Task: estimate the rev-vdW-DF2 result for the reaction Zr(N(CH3)2)3* → Zr(N(CH3)2)2* + N(CH3)2* on Si-terminated ZrSi2(021) (axes c < a < b).
Answer: Zr-N distance in the transition state (breaking bond) 3.08 Å, magnitude of the transition state's imaginary frequency (rigid slab) 60 cm-1, net Bader charge on the adsorbate in the transition state -0.30 e and zero-point correction to the forward barrier -0.02 eV